First-principles data

formula, system, method, remark, stable charge state across the band gap of bixbyite In2O3 [e]
V_O + Cl near the interface of a-Al2O3 on bixbyite In2O3(001), "2.4 Å from interface 1, on the bixbyite In2O3 side", r²SCAN, one site in one model; shallow levels aren't counted, 1